Computed values

* CuAu4ZnAl2 (space group R-3m, no. 166): r²SCAN interband ε2 at 3 eV 11, interband ε2 at 5 eV 3.6
* K4Sm3BiS8 (space group R-3m, no. 166): r2SCAN+rVV10 shifted to the HSE06 gap n⊥c (λ = 589 nm) 2.47, index of refraction for c-polarized light (589 nm) 2.28
* C16H12Cl4N2O2 (space group C2/c): HSE calculated minimum direct energy gap 2.52 eV, calculated Eg^SOC 2.49 eV
* La2Rh3Sb2 (space group I213, no. 199): r²SCAN CIELAB lightness L* 72, a* value 2, b* 4, C*ab 5
* MgTi5N6 (space group C2/m, no. 12): r²SCAN σ_abs/V for a small spherical nanoparticle in water at λ = 400–700 nm 34 μm²/μm³, σ_abs/V for a small spherical nanoparticle in water at λ = 700–1350 nm 4.8 μm²/μm³
* orthorhombic perovskite ScVO3: r2SCAN+U mean Bader basin volume V_Bader of Sc 8.6 Å3, mean Bader basin volume V_Bader of V 7.7 Å3, mean Bader basin volume V_Bader of O 11.8 Å3
* LaCuO3 (space group Pbcm): r²SCAN bandgap pressure coefficient αP 7.1 meV/GPa, calculated band gap volume deformation potential -0.87 eV, calculated aV (lowest direct gap) -0.89 eV, bulk modulus 124 GPa
* Hf4SnC2Te (space group P-6m2, no. 187): r²SCAN (remark: metallic, and in good metals electrons carry most of the heat) K/G 1.49, longitudinal sound velocity 4.88 km s⁻¹, transverse sound velocity 2.91 km s⁻¹, mean sound speed 3.22 km s⁻¹, θ_Debye 369 K, minimum lattice contribution to the thermal conductivity 0.88 W m⁻¹ K⁻¹
* Mn5Si3-type Zr5Si3 (space group P63/mcm): r²SCAN elastic shear modulus 88.4 GPa, modulus of elasticity 217 GPa, Poisson's ratio 0.23, ρ 5.82 g/cc, bulk modulus 132 GPa, universal anisotropy 0.05 [experimental value: Young's modulus = 220 GPa, density = 5.88 g/cm³ (hexagonal, theoretical density)]
* LaHfZn17 (space group R3m, no. 160): r²SCAN cell volume per atom 15.4 Å3/atom
* TaNi2B4 (space group Immm, no. 71): r²SCAN E_form -0.45 eV/atom
* C14H9CuN6S (space group Ama2, no. 40): r2SCAN+rVV10 energy above the hull (EAH) 235 meV per atom, cohesive energy of the solid 5.26 eV/atom, ρ 1.81 g/cc